Computed values

Sn2SiGe5C2 (Cm, No. 8); DFT-r2SCAN; mean atomic volume: 19.6 Å^3/atom
BaIrPdO6 (11-20) surface (P312, No. 149), 7.8 Å film; HSE12s (remark: doubtful: this k-mesh is coarse for a metal); electron affinity χ: 5.45 eV
KBa2BiO5 (Immm, No. 71), S_O center (next to 1 Bi), 1 in 20; DFT-HSE06; substitutional energy: 1.62 eV
Ga2AlPAs2 (Imm2); PET-OMat-S (machine-learned potential); minimum optical phonon frequency ω_min at the Γ point (imaginary modes negative): 71.30 cm⁻¹
FrCdI3 (0 0 1) surface (C2/m, No. 12), 6.1 Å film; mBEEF; IP: 6.63 eV
ST12 Si; HSE06+BSE; median optical excitation energy: 3.158 eV
Ag2Al2SSe3 (C2); DFT-PBEsol; hole effective mass m_h* harmonically averaged over directions: 0.412 m_0; Voigt–Reuss–Hill shear modulus: 17.79 GPa; VRH-averaged elastic modulus E: 47.86 GPa; median optical excitation energy: 5.148 eV; Poisson's ratio (Voigt–Reuss–Hill average): 0.345; longitudinal wave velocity of the polycrystalline aggregate: 3.939 km s⁻¹
Tl2MnCl2Br4 (1 0 1) surface (I4/mmm, No. 139), 5.7 Å film; DFT-PBEsol; IP: 6.50 eV
Na2PdS2 (Cmc2_1, No. 36), O_S center (5-fold site), 1 in 20; r2SCAN+rVV10; substitutional energy: 0.14 eV
Sc5GaN6 (C2/m, No. 12), Pb_Sc center (site 2 of 3), 1 in 15; DFT-r2SCAN; unit cell dimension a: 5.506 angstrom; length of lattice vector b: 9.529 angstrom; c-axis lattice parameter: 5.502 angstrom; mean dopant-site bond length (CN = 6): 2.328 angstrom; atomic volume change ΔΩ/Ω_0: 1.556 %
Hf6NO (P-31c), Zr substituting for Hf, 2.78% Zr; DFT-r2SCAN; electronic DOS in a window of about ±0.4 eV centered on the Fermi energy: 0.485 states/eV per atom
NbSn4S8Se2 (P-3m1, No. 164), Br_Se center, 1 in 6; r2SCAN+D3(BJ) (remark: doubtful: the cells may differ in a second way, such as a distortion that only some of them made, so their differences needn't come from the stated change); substitutional energy: -0.26 eV
CaIrGaSn (1 1 0) surface (Cmc2_1, No. 36), 11.8 Å film; DFT-PBEsol (remark: doubtful); electronic DOS in a window of about ±0.2 eV centered on the Fermi energy: 0.446 states/eV per atom
andalusite (Al2SiO5), H_O center (site 4 of 4), 1 in 20; DFT-PBEsol; substitutional energy: 7.21 eV
Ca4SnP (P4/mmm), neutral Ca-on-Sn antisite, 24-atom cell; r2SCAN+SOC; electronic DOS in a window of about ±0.4 eV centered on the Fermi energy: 0.542 states/eV per atom
MgCd2Zn2Se5 (11-20) surface (R3m, No. 160), 8.3 Å film; r2SCAN+D3(BJ)-ATM; IP: 6.05 eV